DFT results

At the r2SCAN+rVV10 level, Cs$_3$Sn$_2$I$_2$Br$_5$ in I4/mmm, no. 139 shows a calculated minimum vertical gap between the valence and conduction bands of 1.05 eV and a calculated E$_g$^SOC of 0.84 eV.
At the HSE06 level, Ca$_2$CdO$_2$Cl$_2$ in C2/m, no. 12 shows a calculated minimum vertical gap between the valence and conduction bands of 5.01 eV and a calculated E$_g$^SOC of 4.88 eV.